Calculated properties

- slab model of the monoclinic ZrO2 (-111) surface (P21/c, free-standing, 6 cation layers), with 2 H2O taken up on each face, doped with 1 Sr for Zr and 1 O vacancy per 44 Å² cell, dopants in the second cation layer: PBEsol on r²SCAN+rVV10 geometries (remark: not checked against measurements; sensitive to the arrangement of H) change on doping in the vacuum-level step (face near the dopants minus far face) -0.56 eV
- slab model of the monoclinic Hf0.5Zr0.5O2 (-111) surface (P21/c, free-standing, 6 cation layers), Hf and Zr in alternate planes, with 2 H2O taken up on each face, doped with 2 Gd for Hf and 1 O vacancy per 44 Å² cell, dopants in the second cation layer at the face with the higher vacuum level before doping: LDA on r²SCAN+rVV10 geometries (remark: not checked against measurements; sensitive to the arrangement of H) change on doping in the vacuum-level step (face with the higher vacuum level before doping minus face with the lower vacuum level before doping) -0.44 eV
- free-standing (001) slab of polar orthorhombic (Pca21) Hf0.5Zr0.5O2 with 6 cation layers, polar axis c, Hf and Zr in alternate planes, 1×2 cell, with 2 × (OH⁻ added on the positive face and H⁺ added on the negative face), doped with 1 Be for Hf and 1 O vacancy per 53 Å² cell, dopants in the middle layers: LDA on r²SCAN+rVV10 geometries (remark: not checked against measurements; the doped film is only metastable; includes a rearrangement of a face; sensitive to the arrangement of H; its sign can depend on which middle layer the dopants took) change on doping in the vacuum-level step (polarization's positive face minus polarization's negative face) 0.66 eV
- free-standing (001) slab of polar orthorhombic (Pca21) ZrO2 with 6 cation layers, polar axis c, 1×2 cell, with 2 × (OH⁻ added on the positive face and H⁺ added on the negative face), doped with 1 Be for Zr and 1 O vacancy per 53 Å² cell, dopants in the middle layers: r²SCAN+rVV10 (remark: not checked against measurements; includes a rearrangement of a face; sensitive to the arrangement of H; its sign can depend on which middle layer the dopants took) change on doping in the vacuum-level step (polarization's positive face minus polarization's negative face) -1.55 eV
- free-standing (111) slab of polar orthorhombic (Pca21) HfO2 with 6 cation layers, polar axis c, with 1 × (OH⁻ added on the positive face and H⁺ added on the negative face), doped with 2 Gd for Hf and 1 O vacancy per 45 Å² cell, dopants in the middle layers: r²SCAN+rVV10 (remark: not checked against measurements; the doped film is only metastable; sensitive to the arrangement of H; its sign can depend on which middle layer the dopants took) change on doping in the vacuum-level step (polarization's positive face minus polarization's negative face) 0.04 eV
- free-standing (111) slab of polar orthorhombic (Pca21) ZrO2 with 6 cation layers, polar axis c, with 1 × (OH⁻ added on the positive face and H⁺ added on the negative face), doped with 1 Si for Zr per 46 Å² cell, dopants in the middle layers: r²SCAN on r²SCAN+rVV10 geometries (remark: not checked against measurements; sensitive to the arrangement of H; its sign can depend on which middle layer the dopants took) change on doping in the vacuum-level step (polarization's positive face minus polarization's negative face) 0.34 eV
- free-standing (111) slab of polar orthorhombic (Pca21) ZrO2 with 6 cation layers, polar axis c, with 1 × (OH⁻ added on the positive face and H⁺ added on the negative face), doped with 1 La for Zr and 1 interstitial H per 46 Å² cell, dopants in the outermost cation layer at the polarization's positive face: PBEsol on r²SCAN+rVV10 geometries (remark: not checked against measurements; sensitive to the arrangement of H) change on doping in the vacuum-level step (polarization's positive face minus polarization's negative face) -0.61 eV
- a free-standing (101) film of 6 cation layers cut from tetragonal (P42/nmc) Hf0.5Zr0.5O2, indexed on a 3.6 × 3.6 × 5.2 Å cell, Hf and Zr in alternate planes, with 2 H2O taken up on each face, doped with 2 N for O and 1 O vacancy per 45 Å² cell, dopants in the second cation layer at the face with the higher vacuum level before doping: LDA on r²SCAN+rVV10 geometries (remark: not checked against measurements; includes a lasting rearrangement of the host; sensitive to the arrangement of H) change on doping in the vacuum-level step (face with the higher vacuum level before doping minus face with the lower vacuum level before doping) -0.98 eV
- slab model of the monoclinic ZrO2 (-111) surface (P21/c, free-standing, 6 cation layers), with 2 H2O taken up on each face, doped with 2 Al for Zr and 1 O vacancy per 44 Å² cell, dopants in the outermost cation layer: LDA on r²SCAN+rVV10 geometries (remark: not checked against measurements; includes a lasting rearrangement of the host; sensitive to the arrangement of H) change on doping in the vacuum-level step (face near the dopants minus far face) -0.71 eV
- free-standing (010) slab of polar orthorhombic (Pca21) HfO2 with 6 cation layers, polar axis c, 2×1 cell, bare, doped with 1 Al for Hf and 1 interstitial H per 53 Å² cell, dopants in the middle layers: PBEsol on r²SCAN+rVV10 geometries (remark: not checked against measurements; its sign can depend on which middle layer the dopants took) change on doping in the vacuum-level step (face with the higher vacuum level before doping minus face with the lower vacuum level before doping) -0.48 eV
- free-standing (101) slab of tetragonal (P42/nmc) ZrO2 with 6 cation layers, indexed on a 3.6 × 3.6 × 5.2 Å cell, with 2 H2O taken up on each face, doped with 1 Ti for Zr per 45 Å² cell, dopants in the outermost cation layer: LDA on r²SCAN+rVV10 geometries (remark: not checked against measurements; sensitive to the arrangement of H) change on doping in the vacuum-level step (face near the dopants minus far face) 0.24 eV